TiV2O4 (C2/m)
functional: DFT-HSE06
maximum atomic magnetic moment μ_max: 1.97 μ_B
saturation magnetization: 0.00 T

YCo3GeB (P6/mmm)
functional: DFT-r2SCAN
remark: the magnetic order is undecided
maximum atomic magnetic moment μ_max: 0.25 μ_B
saturation magnetization: 0.00 T
absolute spin polarisation at the Fermi level: 0.00 %
magnetic energy difference ΔE = E_other − EFM (lowest-energy other order): -2 meV per magnetic atom

PtCrO4 (I41md)
functional: r2SCAN+U
maximum atomic magnetic moment μ_max: 2.08 μ_B
saturation magnetization: 0.38 T
absolute spin polarisation at the Fermi level: 100 %
magnetic energy difference ΔE = E_other − EFM (lowest-energy other order): 58 meV per magnetic atom